DFT results

[r²SCAN+rVV10//rev-vdW-DF2] palladium silicide (Pd2Si) (P-62m), (0001) face, outer planes as cut: Pd3Si/Pd3Si2/Pd3Si/Pd3Si2 at depths of 0.0/1.7/3.5/5.2 Å (remark: not checked against measurements): E_vac − E_F = 4.7 eV; vs lab value: Pd2Si (P-62m): work function = 5.1 eV (approximate mid-value of reported values)
[r²SCAN+rVV10] am-Al2O3 with a surface OH concentration of 7.2 per nm², surface O atom (bonded to H and Al, and to W of the adsorbate; 0.6 Å below the adsorbate-free surface's top heavy atom) beside reacted W(NtBu)2(NMe2)2 (turned into C12H31N4W (with H from the slab, on O)), coverage 0.45 × 10¹⁴ cm⁻² (remark: one small patch, and a learned potential made the glass; the surface is metastable, as it has a lower form; other products may be lower): oxygen–hydrogen bond length = 0.96 angstrom, oxygen–aluminum bond length = 1.90 angstrom, O–W bond length to the adsorbate = 2.15 angstrom
[HSE06 on r²SCAN geometries] amorphous In-Zn oxide (In:Zn = 1:5), H atom (neighbours Zn at 1.71 Å (which has 3 O), Zn at 1.75 Å (3 O); nearest O at 2.89 and 2.90 Å) at an O vacancy holding one H (charge +1; as H on metal; the missing O was bonded to 4 Zn; nearest metals Zn at 1.8 Å, Zn at 1.8 Å, Zn at 2.4 Å, Zn at 2.9 Å and Zn at 3.1 Å) (remark: such values missed their lab check, which had only other elements; a learned potential made the glass): ²H quadrupolar coupling constant (C_Q) = 0.045 MHz, quadrupolar asymmetry = 0.82
[ωB97M-V/SMD//B3LYP-D4] breaking of the Ge-Si bond in a cluster model of SiGe, GeF3-SiH3, on reaction with F⁻ in the aqueous phase, 3 additional explicit water molecules, 1 M etchant, associative mechanism (remark: this method missed its lab check; the change with temperature is unreliable; ωB97M-V's barriers for Ge and SiGe are far above those from measured etch rates): Gibbs energy of activation at 80 °C taken as the largest increase from the reactants or any preceding minimum = 162.0 kJ mol⁻¹, log10(k_Eyring/s⁻¹) per bond at 80 °C with 1 mol/L etchant = -11.1
[r²SCAN+rVV10 with HSE06 band edges + a hydrogenic model with r²SCAN's band mass] rhombohedral Sb2Te3 (R-3m), Si on Sb's site (remark: an unsure finite-size correction; spin-orbit coupling matters here, and is left out; this method missed its lab check): charge-state transition level (0/-) referenced to the VBM = 0.00 eV, charge-state transition level (0/-) under the CBM = 0.43 eV
[r²SCAN ΔSCF on r²SCAN+rVV10 geometries] CH3-terminated amorphous SiO2 (4.1 Si-CH3 nm⁻²), C atom (in a molecule with no bond to the surface; bonded to 2 H, C and Si) of intact adsorbed (3-aminopropyl)triethoxysilane, coverage 0.69 × 10¹⁴ cm⁻² (remark: not checked against measurements; one small patch, and a learned potential made the glass): core-level C 1s binding-energy shift (relative to C bonded to 2 H, C and Si in gaseous APTES) = -0.65 eV, initial-state part of the C 1s shift (relative to C bonded to 2 H, C and Si in gaseous APTES) = 0.12 eV, final-state (screening) part of the C 1s shift (relative to C bonded to 2 H, C and Si in gaseous APTES) = -0.77 eV
[r²SCAN with semicore states] amorphous InGaZnO4 (cooled at 3 K/ps), In atom (bonded to 5 O at 2.07 to 2.35 Å), defect-free, quenched sample 5 (remark: such values missed their lab check, which had only other elements; a learned potential made the glass): ¹¹⁵In NQCC (C_Q) = 205 MHz
[DFT-PBEsol] clean Si0.5Ge0.5(001)-2×1, band of the antisymmetric Ge-H stretch of GeH3 bonded to Si (one mode per cell) at the reacting site after the step GeH4(g) → GeH3* + H* (at the two atoms of one dimer (bare Si and bare Si)), 2.5 nm² surface cell (remark: not checked against measurements; the product may have lower forms; rough, from few k-points): in-plane infrared intensity I_x + I_y per cell = 170 km/mol
[r²SCAN+rVV10] (-111) facet of monoclinic HfO2 hydroxylated to 2.3 terminal and 2.3 bridging OH sites per nm², band of the torsion of CH3 bonded to Si (one mode per cell) at the reacting site after the step O-H* + SiMe2(NMe2)2 → O-SiMe2(NMe2)* + HNMe2, 1.3 nm² surface cell (remark: the product may have lower forms; less sure, as it couples to atoms that were held): proportion of the band due to the named motion = 66 %
[scalar-relativistic Hartree-Fock] isolated neutral S–Mo diatomic system, lowest-energy state found, zero impact parameter, as a function of c.m. collision energy (remark: not checked against measurements): minimum internuclear distance at a collision energy of 1 eV = 1.849 angstrom, minimum internuclear distance at a collision energy of 3 eV = 1.742 angstrom, minimum internuclear distance at a collision energy of 10 eV = 1.545 angstrom, minimum internuclear distance at a collision energy of 30 eV = 1.310 angstrom, minimum internuclear distance at a collision energy of 100 eV = 1.035 angstrom, minimum internuclear distance at a collision energy of 300 eV = 0.789 angstrom
[hybrid DFT (HSE06)] HZO (HfZrO4) (Pc), Ca_i diffusion, an ordered alloy, path: the lowest for long-range travel along one line, charge +2 (remark: depends on the cell's size; not checked against measurements): migration energy ΔE_m = 2.22 eV
[DFT (r2SCAN)] one F atom replacing one O atom in amorphous In-Zn oxide (In:Zn atomic ratio 1:1), at the oxygen position bound to zinc at 1.97, 1.98 and 2.02 Å and to indium at 2.21 Å before defect formation (remark: a learned potential made the glass; not checked against measurements; one site in one model): O vacancy filling energy relative to ½F2 (q = 0 empty, q = +1 filled, E_F at the CBM, negative if exothermic) = -5.59 eV, O vacancy filling energy relative to ½F2 (q = +2 empty, q = +1 filled, E_F at the CBM, negative if exothermic) = -4.38 eV
[r²SCAN+rVV10] Hf substituting for Ti at the 180° domain wall on (100) in tetragonal PbTiO3, strained to match SrTiO3 in a and b, defect carrying charge 0 at (0.5, 0.5, 0.5) in units of the non-polar parent's lattice vectors, sheet density of one defect per 65 Å² of wall, wall translated with a flat profile (remark: not checked against measurements): E_b (wall step through the defect, easier direction) = 0.209 eV, activation energy for the domain wall to step through the defect (harder direction) = 0.209 eV, overall DW propagation barrier across the defect site (easier direction) = 0.398 eV, overall energy barrier for the domain wall to pass the defect, harder direction = 0.398 eV, barrier to domain-wall motion in the defect-free reference, same wall area = 0.317 eV
[rev-vdW-DF2//r²SCAN+rVV10] bare Ge(100) with asymmetric dimers in a p(2×2) arrangement, reaction MoO2Cl2 → MoO2Cl* + Cl* (dissociative adsorption), 1.28 nm² supercell (remark: r2SCAN+rVV10 missed its lab check on barriers): transition-state energy relative to the adsorbed state = 0.15 eV, relative energy of the transition state (zero = separated reactants) = -1.07 eV, reverse activation energy = 0.49 eV
[B2GP-PLYP-D3(BJ)//ωB97X-D3(BJ)] gas-phase dissociative electron attachment e⁻ + MoCp2H → MoCp2⁻ + H (remark: not checked against measurements): E_th (thermochemical, 0 K) = 1.96 eV
[rev-vdW-DF2] TaCl5 adsorbed on the bare (0001) facet of Ru, not dissociated, surface concentration 0.99E14 cm-2: shortest Ta-Ru bond length between adsorbate and surface = 2.51 angstrom
[rev-vdW-DF2 on r²SCAN+rVV10 geometries] Si28B6P4O75 model of BPSG with three B and two P for every 14 Si, one CH4 molecule, energetically preferred site in one glass model, centered 2.91 Å from the nearest atom of the unperturbed network, closest approach H–O at 2.40 Å (remark: not checked against measurements; the glass is a bond-switching model): gas insertion energy E_ins (w.r.t. the free gas, negative for binding) = -0.28 eV
[RPBE on rescaled r²SCAN geometries] platinum silicide (PtSi) (Pnma), suspended 0.76 nm diameter [001]-oriented nanowire, wire stoichiometry Pt9Si9, 18 atoms in the 1D unit cell (remark: this method missed its lab check on elements' work functions; partly reconstructed from the ideal cut; counted from a Fermi level inside its gap): WF = 4.56 eV
[CCSD(T)//ωB97X-D3(BJ)] gas-phase dissociative ionization e⁻ + GeMe(vinyl) → GeMe⁺ + C2H3 + 2 e⁻ (remark: not checked against measurements): E_th (thermochemical, 0 K) = 10.22 eV
[PBEsol on rescaled r²SCAN geometries (VASP)] indium phosphide (InP) (F-43m), P-site Sb at the (111) ISF, q = 0 (remark: not checked against measurements): segregation energy at the site closest to the fault plane (negative = bound) = -0.005 eV
[B2GP-PLYP-D3(BJ)//ωB97X-D3(BJ)] gas-phase dissociative ionization e⁻ + AlMe2 → AlMe⁺ + CH3 + 2 e⁻ (remark: not checked against measurements): E_th (thermochemical, 0 K) = 9.53 eV
[hybrid DFT (HSE06)] SiO2 on Si(001) under 1.5% biaxial compression, Si dangling bond (backed by three Si, a centre of the Pb family) near the interface, in the silicon, 0.9 Å away from interface 1 (remark: one site in one model; this method failed its lab check): spacing of the (q/q−1) and (q+1/q) charge transition levels, U_eff = ε(q/q−1) − ε(q+1/q), at q = 0 = 0.80 eV
[ωB97X-D3(BJ)] the transition state of the gas-phase reaction Si(CH3)2(N(CH3)2)2 + SiF(OSiH3)3 → SiF(CH3)2(N(CH3)2) + Si(OSiH3)3(N(CH3)2), singlet path; second reactant: a molecular model of a fluoride; surface modeled: silica: length of the forming Si–N bond = 1.78 angstrom, Si–N Mayer bond order (forming bond) = 0.94
[r²SCAN+rVV10] Pbcn-HfO2 containing 3.12 at.% Al (cation basis) and 1.56 at.% F (anion basis), unstressed, disorder represented by a single Hf31AlO63F quasirandom cell: volume per cation = 36.16 Å3
[ωB97M-V//ωB97X-D3(BJ)] gaseous ZrCl(OEt), name: chloro(ethoxo)zirconium (remark: a ground state's spin is unsure): E(anion, optimized) − E(anion, neutral geometry) = -0.15 eV
[scalar-relativistic r²SCAN] an isolated pair of neutral Si and Ni atoms, lowest electronic state found, spin-unrestricted: expectation value of the total spin-squared operator S² at r = 0.5 Å = 2.01, expectation value of the total spin-squared operator S² at r = 0.6 Å = 2.01, expectation value of the total spin-squared operator S² at r = 0.7 Å = 2.01, expectation value of the total spin-squared operator S² at r = 0.8 Å = 2.07, expectation value of the total spin-squared operator S² at r = 0.9 Å = 2.01, expectation value of the total spin-squared operator S² at r = 1 Å = 2.01
[LAK on r²SCAN geometries] In-Ga-Zn oxide (amorphous, 1:3:6 metal atomic ratio), Zn atom (neighbours O at 1.96, 2.00 and 2.12 Å; H at 1.57 Å; nearest metal Zn at 2.73 Å; 1.57 Å from the defect) at an O vacancy holding two H (charge 0; as two H on metals; the missing O was bonded to 1 Ga and 3 Zn; nearest metals Zn at 2.0 Å, Zn at 2.1 Å, Ga at 2.6 Å, Zn at 2.8 Å and Zn at 3.3 Å) (remark: such values missed their lab check; a learned potential made the glass): electric quadrupole interaction constant C_Q(⁶⁷Zn) = -32.0 MHz, quadrupolar asymmetry = 0.63
[PBE0-D3(BJ)] gas-phase reaction [Ga(nPr)3]2 → 2 Ga(nPr)3: 298 K dissociation enthalpy = 21.9 kJ mol⁻¹, entropy of reaction, ΔS_rxn (T = 298 K, P = 1 bar) = 172 J/(mol K)
[ωB97X-D3(BJ)] gaseous Mo(C6H6)(CO)3⁺, doublet, cation of: (benzene)tricarbonylmolybdenum: Hirshfeld charge on Mo = 0.37 e, Hirshfeld charge on the benzene ligand = 0.51 e, Hirshfeld charge per carbonyl ligand = 0.04 e, Hirshfeld ρ_s(Mo) = 0.64, Hirshfeld spin population on the benzene ligand = 0.12, lowest spin population on any one carbonyl ligand from Hirshfeld analysis = 0.04
[rev-vdW-DF2] N substituting for one Si atom at a depth of 1.4 Å in Si-terminated RhSi(011) (MnP structure), shortest axis b, longest axis c, nitrogen relaxes out of the lattice site (remark: this method missed its lab check on pure metals): ΔE for host + NH3(g) → host with N in place of one Si + 3/2 H2(g) + Si(s) = 3.90 eV, segregation energy E_seg with respect to the same type of site at a depth of 4.2 Å (negative if this site is favoured) = -0.73 eV
[B2GP-PLYP-D3(BJ)//ωB97X-D3(BJ)] vapor-phase elimination of atomic O from MnOF to give MnF (remark: not checked against measurements): bond cleavage energy at 0 K = 3.78 eV
[RPBE at r²SCAN's lattice] c-silicon, gold–nitrogen complex (Au_Si–N_Si), q = 0, C3v (remark: the ground state's spin is unsure; another spin is lower in r2SCAN): average N–Si bond length (3 bonds of the defect N, 64-site supercell, single k-point) = 1.870 angstrom